DFT results

When a surface F atom (bonded to Hf, and to Zr of the adsorbate; 0.6 Å below the adsorbate-free surface's top heavy atom) beside intact adsorbed ZrCl4 on fluorinated m-HfO₂(1̄11) slab with 18.3 F atoms per nm² of surface (coverage 0.76 per nm²) is calculated with HSE06 ΔSCF on r²SCAN+rVV10 geometries (remark: its lab check passed, but had no case like this; the surface is metastable, as it has a lower form; partly dissociated, with a bond stretched by over 18%), the F 1s core ionization energy (relative to the vacuum level of the surface with no adsorbate, calibrated using one experimental peak) is 691.43 eV.
When an F atom (in ClF2; bonded to Cl, and to Zn of the surface) of reacted ClF3 (split into ClF2 (on O and Zn) and F (on Zn)) on adsorbate-free wurtzite-type ZnO(101̄0) (coverage 0.75 per nm²) is calculated with PBEsol ΔSCF on r²SCAN+rVV10 geometries (remark: its lab check passed, but had no case like this; other products may be lower; less sure, as electrons probably drifted into a level that the hole pulls down), the F 1s core ionization energy (relative to the vacuum level of the surface with no adsorbate, calibrated using one experimental peak) is 689.79 eV.
When a surface F atom (bonded to Al; accepting an H bond from O; 0.1 Å below the adsorbate-free surface's top heavy atom) beside intact adsorbed acetylacetone (enol) on (0001)-oriented AlN with three-quarters of a monolayer of fluorine atoms, referenced to the topmost aluminum layer (coverage 1.00 per nm²) is calculated with r²SCAN ΔSCF on r²SCAN+rVV10 geometries (remark: its lab check passed, but had no case like this; the slab has an unscreened polarization field; the slab's own field lowers the top's lines by roughly 0.55 eV against the substrate's; a bond of the surface opens), the F 1s core ionization energy (relative to the vacuum level of the surface with no adsorbate, calibrated using one experimental peak) is 691.51 eV.
We ran HSE06 ΔSCF on r²SCAN+rVV10 geometries on a surface F atom (bonded to Si, and to Al of the adsorbate; level with the adsorbate-free surface's top heavy atom) beside intact adsorbed AlEt3 on β-Si₃N₄ (0001) covered by 6.0 F and 6.0 NH per square nanometre (coverage 0.67 per nm²) (remark: its lab check passed, but had no case like this; at best metastable, as a reacted form is lower) and found that its F 1s core ionization energy (relative to the vacuum level of the surface with no adsorbate, calibrated using one experimental peak) is 692.44 eV.